Calculated properties

HSE06+D3 run on orthorhombic PdPS (palladium phosphide sulfide) [Pbcn, no. 60] finished: volume = 18.2 Å³/atom